First-principles data

amorphous Si3N4 with 4.3 NH2 and 4.3 NH per nm², bis(2,4-dimethylpentadienyl)ruthenium adsorbed on a full inhibitor layer of acetylacetone (enol) (bound by Hacac + NH2* → C5H7O2* + NH3; 3.4 per nm²), less one molecule per cell,, 1.16 nm² cell, gas at 10 Pa | transition-state theory on optB88-vdW//r2SCAN+rVV10 (remark: not checked against measurements; one patch of a glass that a learned potential made; the slab has a lower form; with estimated vibrations) | log10 of the equilibrium fractional coverage by the intact molecule, ignoring reactions (250 °C): -4.6
α-cristobalite SiO2(101) with 4.9 Q³ silanols per nm², butanethiol adsorbed, cell footprint 1.63 nm², gas pressure set to 10 Pa | transition-state theory on ωB97M-V//r2SCAN+rVV10 (remark: not checked against measurements) | log10 of the equilibrium fractional coverage by the intact molecule, ignoring reactions (250 °C): -7.7
clean W(110) surface, Mo(CO)6 adsorbed on a full inhibitor layer of benzaldehyde (bound by benzaldehyde → C7H5O* + ½ H2; 2.0 per nm²), less one molecule per cell,, cell footprint 1.48 nm², gas pressure set to 10 Pa | transition-state theory on optB88-vdW//r2SCAN+rVV10 (remark: not checked against measurements; the adsorbed molecule has taken so much charge that it has all but reacted; with estimated vibrations) | log10 of the equilibrium fractional coverage by the intact molecule, ignoring reactions (250 °C): 0.0
clean Ru(0001) surface, tricarbonyl(trimethylenemethane)ruthenium adsorbed on a full inhibitor layer of N,N-dimethylaniline (bound by PhNMe2 → C8H10N* + ½ H2; 1.9 per nm²), less one molecule per cell,, cell footprint 1.57 nm², gas pressure set to 10 Pa | transition-state theory on r2SCAN+rVV10 (remark: not checked against measurements; with estimated vibrations) | log10 of the equilibrium fractional coverage by the intact molecule, ignoring reactions (250 °C): -3.8